Q: What does r2SCAN give for tetragonal PtRb2F4 (P4/mmm)?
A: The ΔHf is -2.31 eV per atom.

Task: estimate the r²SCAN+rVV10 result for monoclinic Cu2PbCs2Cl6 (C2/m).
Answer: VBM-referenced center of mass of the occupied Cu 3d partial DOS -0.89 eV, Cl 3p orbital occupancy per atom 5.6 and VBM-referenced center of mass of the occupied Cl 3p partial DOS -3.55 eV